DFT results

Compound & Symmetry & Case & Method & Remark & Result \\
\hline
amorphous 3:2:1 indium-gallium-zinc oxide & - & Zn atom (bonded to 4 O at 1.94 to 2.20 Å), defect-free, melt-quenched sample 2 & HSE06 on r²SCAN geometries & such values missed their lab check; a learned potential made the glass & electric quadrupole interaction constant C_Q(⁶⁷Zn) 24.9 MHz \\
gaseous AlH2(nBu)⁻ & - & doublet, anion of: butyldihydridoaluminium & ωB97X-D3(BJ) & - & q$_{Hirshfeld}$(Al) -0.11 e; Hirshfeld net atomic charge of each hydrogen atom bonded only to the central aluminum atom -0.25 e; Hirshfeld charge on the butyl ligand -0.40 e; integrated spin density on the Al atom (Hirshfeld partitioning) 0.81; Hirshfeld spin population on each terminal H atom bonded to the central Al 0.04; Hirshfeld spin population on the butyl ligand 0.10 \\
zinc-blende GaAs & F-43m & Ti on Ga's site & HSE & this method missed its lab check & most positive stable charge 1 e; lowest value of q among the stable charge states -1 e \\
amorphous oxide of Ga and Zn in the atomic ratio 1:1 & - & Zn atom (bonded to 4 O; 3.44 Å from the defect) at an O vacancy holding two H (charge 0; as two H on metals; the missing O was bonded to 2 Ga and 2 Zn; nearest metals Ga at 1.9 Å, Zn at 2.3 Å, Zn at 2.7 Å, Zn at 3.0 Å and Ga at 3.0 Å) & r²SCAN & not checked against measurements; a learned potential made the glass; with the core hole its sign may differ & Zn 1s binding energy shift in the initial-state approximation, relative to the Zn mean in the pristine film -0.32 eV; defect-induced initial-state shift in the Zn 1s binding energy of the same atom 0.02 eV \\
indium gallium zinc oxide & P2/m & defect pair of substitutional aluminum on the zinc site and an indium vacancy, Ga and Zn ordered in rows, charge -1, spin 1/2, on the In site with 6 O at a mean 2.19 Å, about Cs symmetry, nucleus: Zn with 5 O at 1.96 to 2.22 Å, 2.02 Å from the atom with the most spin & HSE & - & C$_Q$(⁶⁷Zn) -8.24 MHz; EFG asymmetry (V$_{xx}$ − V$_{yy}$)/V$_{zz}$ 0.52; net spin within the atom's Voronoi cell 0.006 electrons; spin-up minus spin-down s occupation in the atom's PAW sphere -0.004 electrons; PAW-sphere p spin population of the atom -0.004 electrons; integrated d spin density inside the atomic PAW sphere 0.014 electrons \\
hydroxylated anatase TiO2(001), with 4.7 terminal OH per nm² & - & reaction O-H* + O-Ti(OiPr)3* → (O)2Ti(OiPr)2* + iPrOH (later ligand exchange; following O-H* + Ti(OiPr)4 → O-Ti(OiPr)3* + iPrOH; the grafted Ti is bonded to one O and one OH of the surface), 1.28 nm² cell & HSE06-D3(BJ)//r²SCAN+rVV10 & not checked against measurements & ΔE to the non-interacting products (reaction energy) 1.45 eV; ΔE$_{rxn}$ (separated products, best site found) 0.56 eV; pre-desorption reaction energy (to adsorbed products) 0.09 eV; energy cost of desorbing the gaseous product from the surface 1.36 eV \\
ScF3(100) at its fivefold site & - & reaction ScI3* → Sc vacancy + ScI3(g) at a top Sc atom (originally bonded to 5 F), 1.62 nm² cell & RPBE//r²SCAN+rVV10 & not checked against measurements; a state may be metastable; the vacancy's form may be peculiar to r2SCAN+rVV10 & E$_{des}$(etch product) 2.76 eV \\
the gas-phase reaction HfCp2Cl2 + HOSiH2OSiH2OH → Hf(OSiH2OSiH2OH)CpCl2 + CpH & - & path: direct proton transfer from the second OH; second reactant: a molecular model of a pair of neighbouring silanols; surface modeled: silica & transition-state theory with Eckart tunneling on PBE0-D3(BJ)//ωB97X-D3(BJ) & not checked against measurements; part of the path wasn't followed, so the barrier may be higher; a far lower saddle may exist & log10 of the high-pressure-limit rate constant (cm³ molecule⁻¹ s⁻¹) at 100 °C -21.2; log10 of the high-pressure-limit rate constant (cm³ molecule⁻¹ s⁻¹) at 200 °C -20.5; log10 of the high-pressure-limit rate constant (cm³ molecule⁻¹ s⁻¹) at 300 °C -20.0; log10 of the high-pressure-limit rate constant (cm³ molecule⁻¹ s⁻¹) at 400 °C -19.6 \\